Tl2ZrF6 in P-3m1, at 5 GPa by TPSSh → computed electronic band gap 5.45 eV
InGaAl2N4 in C2/m, at 8 GPa by MACE-MPA-0 (machine-learned potential) (remark: without LO-TO splitting) → highest-frequency Γ mode without LO–TO splitting 693 cm^-1
SbFeO3 in Pm by HSE06 (remark: not the ground state) → softest optical mode frequency at q = 0 (negative if unstable) -144.7 cm^-1
KTl2TaO4 in Cm, -1% biaxial strain in the (001) plane by PBEsol → energy relative to the unstrained structure 0.678 meV per atom, mean in-plane stress (negative in compression) -0.528 GPa
KCa2InCl6 in R3 by HSE06+BSE → binding energy of the lowest zero-momentum exciton 0.770 eV, photon energy of the first optically allowed exciton resonance 3.934 eV, index of refraction at 589 nm (excitons included) 1.970
ordered Mg0.8Zn0.2S in I-4m2 by SevenNet-0 (machine-learned potential) → volume per atom 22.5 Å^3/atom
Cs2La2SSe3 in P3m1, +0.75% biaxial strain in the (0001) plane by r2SCAN → out-of-plane strain ε_⊥ for the (0001) orientation -0.517 %
BeZnTe2 in Pmc21 by PBEsol → formation energy from the elements -0.36 eV atom⁻¹